compound  symmetry  case  measured  theory  remark  work function Φ [eV]
Al3Ta  I4/mmm  (211) surface, outer planes as cut: Ta/Al/Al/Al at depths of 0.0/0.4/0.8/1.3 Å, axes: 3.8 × 3.8 × 8.6 Å  Al3Ta (phase not stated): work function 3 eV (1500 K, approximate)  r2SCAN+rVV10//rev-vdW-DF2  not checked against measurements  3.87
nickel disilicide  -  (1 1 0) facet, fluorite structure, unreconstructed, terrace ending in a whole Si-Ni-Si layer, vicinal to (111), third lowest-energy edge termination in PBEsol at midway chemical potentials, whose least coordinated atom is Si with 3 neighbours, with 1 more Si atom per period than the crystal and its terraces would have  -  PBEsol  not checked against measurements  4.89
Ir(111) with 25% of its top-layer atoms replaced by Cr  -  -  -  PBEsol  the added element's arrangement is assumed  5.48
zirconium disilicide  Cmcm  (1 1 0) facet, outer planes as cut: Zr/Zr/Si/Si at depths of 0.0/0.8/1.3/2.0 Å, axes: 3.7 × 14.8 × 3.7 Å  ZrSi2 (Cmcm): work function 3.95 eV  optB88-vdW//rev-vdW-DF2  not checked against measurements  3.63
dinickel silicide  Pnma  (1 1 1) facet, outer planes as cut: Ni2/Si/Si/Ni at depths of 0.0/0.2/0.4/1.0 Å, axes: 5.0 × 3.7 × 7.0 Å  Ni2Si (Pnma): work function 4.79 eV (polycrystal)  r2SCAN+rVV10//rev-vdW-DF2  not checked against measurements  4.72
AuAl2  Fm-3m  (111) surface, fluorite-type structure, 17.3 Å slab, relaxed in the 1×1 cell, cut between atomic planes 1.73 Å apart, with Al outermost on both sides  -  r2SCAN  -  4.53
niobium disilicide  P6422  (10-12) facet, outer planes as cut: NbSi/Nb/NbSi/Si at depths of 0.0/0.5/0.9/1.3 Å  NbSi2 (P6222): work function 4.19 eV (298 K)  optB88-vdW//rev-vdW-DF2  not checked against measurements  4.03
Rh2Si  Pnma  (0 1 1) facet, outer planes as cut: Rh2/Rh2/Si2/Si2 at depths of 0.0/0.9/1.1/2.1 Å, axes: 5.5 × 3.9 × 7.4 Å  -  r2SCAN+rVV10//rev-vdW-DF2  not checked against measurements  4.48